r2SCAN run on HfSiC2 (space group P3m1), +1% uniaxial strain along [0001], other dimensions held finished: nearest-neighbor distance averaged over all atoms = 1.954 Å, minimum first-shell coordination distance d_min of Hf = 2.084 Å, maximum first-shell Hf–neighbour separation r_max = 2.243 Å